HISS gives As$_{\mathrm{Ga}}$ in β-gallium(III) oxide (#12) (Ga sublattice position coordinated by 4 O atoms, mean separation 1.84 Å, total spin magnetization 0 μB (charge state +2), 1 μB (charge state +1)) (remark: one charge is never the lowest (negative U); from an extrapolated curve; such barriers missed their lab check, and real ones can be far lower) a ΔE$_{b}$ for electron capture, q = +2 (classical, from potential energy curves along the configuration coordinate) of 0.24 eV and an electron capture barrier from Marcus theory (initial charge state +2) of 0.23 eV.